First-principles data

| Crystal | Symmetry | Case | Theory | Remark | Result |
|---|---|---|---|---|---|
| In8Al4P10SbAs | Cm | - | PBE+D3 | - | hole eff. mass (directional harmonic avg.) 0.183 m0; enthalpy of mixing ΔH_mix from the Pm end members In₄Al₂P₅As and In₄Al₂P₅Sb 0.951 meV/atom |
| monoclinic SiCO₄ | Cc | - | DFT (PBE) | doubtful | hole eff. mass (directional harmonic avg.) 3.139 m0 |
| monoclinic InGa₃Al₂As₆ | Pm | - | revPBE+D3(BJ) | - | hole eff. mass (directional harmonic avg.) 0.118 m0 |
| Al6SbP2As3 | Cm | - | DFT (PBEsol) | doubtful | hole eff. mass (directional harmonic avg.) 0.264 m0 |
| triclinic ordered Sn₀.₂₅Si₀.₂₅Ge₀.₅O₂ | P-1 | - | TPSS | - | hole eff. mass (directional harmonic avg.) 1.373 m0 |
| 2H-tungsten ditelluride | - | two-dimensional crystal, 1 layer thick | rVV10 | - | hole eff. mass (directional harmonic avg.) 0.420 m0 |
| trigonal ScAl₅N₆ | P31m | - | DFT (PBE) | doubtful | hole eff. mass (directional harmonic avg.) 1.154 m0 |
| monoclinic Bi₃SbSe₂Te₄ | Cm | - | DFT-LDA | doubtful: the gap is so narrow that the bands may be inverted | hole eff. mass (directional harmonic avg.) 0.095 m0 |